Simulation summary

compound, symmetry, functional, result
TcRuSi, "Pnma, No. 62", r2SCAN, shear elastic modulus 107 GPa; elastic modulus 285 GPa
InSbS3, "R-3m, No. 166", r²SCAN+rVV10, average volume per atom 23.4 Å³ per atom